[PBEsol] zinc-blende aluminium antimonide, (1 1 0) surface, thickness t = 17.4 Å: electron affinity = 4.27 eV; vs experiment: electron affinity = 3.65 eV (single crystal, (110) face, photoelectric threshold minus gap)
[PBE] TiSiO4 [Cmmm]: lattice constant a = 6.298 Å, lattice constant b = 6.363 Å, lattice constant c = 2.804 Å, density = 4.137 g/cm³, mean distance to the nearest neighbour = 1.840 Å, shortest distance between two atoms = 1.820 Å
[LDA] gallium monosulfide [No. 166], isolated sheet, 3L (remark: doubtful: it includes the strain energy of another functional's geometry): cleavage energy = 0.16 J/m2
[PBEsol] Au2Ag [No. 71], (0 1 0) surface, thickness t = 10.2 Å: mean distance to the nearest neighbour = 2.845 Å, distance between the film's outermost nuclei = 8.126 Å, shortest distance between two atoms = 2.826 Å
[PBE0] Mg3B2S6 [No. 58]: theoretical band gap = 3.57 eV
[PET-OMat-S (machine-learned potential)] Ti2CrWC4 [No. 166]: shear modulus (Hill average) = 158.1 GPa, Young's modulus (Hill average) = 393.3 GPa, elastic constant C11 = 467.8 GPa, elastic constant C12 = 147.6 GPa, elastic constant C13 = 160.6 GPa, elastic constant C33 = 428.8 GPa
[PBEsol] gamma-trigermanium tetranitride, Sn atom occupying a Ge lattice site (6-fold site), 1/12 substitution: lattice constant a = 8.317 Å, mean distance from the doped site to its 6 nearest neighbours = 2.110 Å, change in volume per atom = 2.520 %
[LDA] rock-salt lanthanum monoselenide [No. 225], (1 1 0) surface, thickness t = 8.5 Å: mean distance to the nearest neighbour = 2.927 Å, distance between the film's outermost nuclei = 6.477 Å, shortest distance between two atoms = 2.862 Å
[PBEsol] Mg2Hg6SeSTe6 [No. 160]: volume = 32.1 Å³/atom
[r2SCAN+D3(BJ)] Sb4S3Te3 [P21/m]: density = 5.469 g/cm³, mean distance to the nearest neighbour = 2.657 Å, lattice constant a = 11.60 Å, lattice constant b = 4.044 Å, lattice constant c = 12.51 Å, β of the conventional cell = 91.79 °
[PBEsol] Al2PAs [No. 160], Ge atom occupying an As lattice site, +1.2% biaxial strain in the (0001) plane (cubic {111}), 1 in 7 substituted: lattice constant a = 3.989 Å, lattice constant c = 19.34 Å, mean distance from the doped site to its 4 nearest neighbours = 2.456 Å, change in volume per atom = 0.637 %
[PBE] NiCuAl [No. 8], (0 1 0) surface, thickness t = 6.8 Å: work function = 4.39 eV
[r2SCAN] GaAlP2 [Pmc21], (010) surface, 20.0 Å film: surface energy = 0.94 J/m2
[PBE] MgZnSn2O6 [No. 146], neutral Sn-site vacancy (site 1 of 2), supercell size: 40 atoms, reference: pure elements: defect formation energy = 9.55 eV
[PBE] K3GaO3 [No. 12], Ba atom occupying a K lattice site (6-fold site), 1/12 substitution (remark: doubtful: it includes the strain energy of another functional's geometry): substitution energy = -0.08 eV
[PBE+D3(BJ)] InS [C2/m], sheet, 1 layer: electron affinity = 3.72 eV
[PBEsol] Ba10InAl10Bi [No. 25], Y atom occupying a Ba lattice site (next to 6 Al, 7 Ba, 2 Bi and 1 In), with 5% yttrium: density of states within about 0.4 eV of the Fermi level = 0.550 states/eV per atom
[PBEsol] Ga4AlP2As3 [R3m], (11-20) surface, 3.9 Å film: electron affinity = 3.77 eV
[PBE] Nb3CN2 [No. 71], (0 1 0) surface, thickness t = 4.4 Å: theoretical band gap = 0.00 eV
[HSE06@PBE] plumbous bromide [No. 166], isolated sheet, 3L: ionization energy = 7.48 eV
[r2SCAN] Zn3Al2N4 [No. 15]: density = 4.088 g/cm³, mean distance to the nearest neighbour = 1.867 Å, lattice constant a = 14.06 Å, lattice constant b = 6.417 Å, lattice constant c = 5.606 Å, β of the conventional cell = 100.5 °
[r2SCAN] ditantalum pentoxide [No. 65], Mo atom occupying a Ta lattice site, 1/8 substitution: net spin moment of the cell = 1 μB
[MACE-MPA-0 (machine-learned potential)] beta-InGaO3, (0 0 1) surface, thickness t = 11.8 Å: surface energy = 1.25 J/m2
[MACE-MPA-0 (machine-learned potential)] MgHfSi2O7 [No. 5], Cu atom occupying a Mg lattice site, 1/4 substitution: substitution energy = 5.00 eV